r²SCAN+rVV10 predicts that a surface Mo atom (bonded to O and 10 Mo, and to F of the adsorbate; 1.1 Å below the adsorbate-free surface's top heavy atom) beside intact adsorbed CF2 on half-monolayer (2×1) phase of O in triply coordinated sites on Mo(110) (coverage 0.89 per nm²) has a length of the Mo–O bond of 2.06 angstrom, a min. Mo-Mo bond distance of 2.61 angstrom, a longest Mo–Mo bond length of 3.20 angstrom and a substrate–adsorbate bond distance d(Mo–F) of 2.40 angstrom.